Computed values

| formula | space group | system | theory | remark | work function φ [eV] |
|---|---|---|---|---|---|
| Ti2Nb3Ru5 | - | (100) film, about 13 Å thick ({211} on the underlying cubic axes), with Al for the outermost Ru | HSE06 | - | 4.34 |
| Ir-Co-Ni compound IrCo$_{7}$Ni$_{2}$ | C2/m, #12 | (100) face, d$_{slab}$ = 12.5 Å | HSE06 | - | 4.44 |
| barium titanium oxide (Ba$_{3}$Ti$_{2}$O$_{6}$) | I4/mmm, #139 | (101) face, d$_{slab}$ = 3.9 Å | PBEsol | - | 2.26 |
| Y-Pd-Ga compound Y$_{2}$Pd$_{2}$Ga | P4/mbm, #127 | (101) face, d$_{slab}$ = 11.5 Å | PBEsol | - | 3.26 |
| calcium tin selenide (CaSn$_{4}$Se$_{6}$) | Cmm2, #35 | (010) face, d$_{slab}$ = 8.8 Å | PBEsol | - | 5.13 |
| barium nickel germanide (BaNiGe) | Pnma, #62 | (100) face, d$_{slab}$ = 11.7 Å | r2SCAN | - | 2.68 |
| nickel hafnium arsenide (NiHfAs$_{2}$) | Pnma, #62 | (001) face, d$_{slab}$ = 13.0 Å | r2SCAN+rVV10 | - | 4.88 |
| Ge1 Sb1 Te3 | - | sulfur atom occupying a tellurium lattice site (S$_\text{Te}$) (next to 1 Ge and 2 Sb) in a sheet, doped with 8.33% sulfur | HISS | doubtful | 5.41 |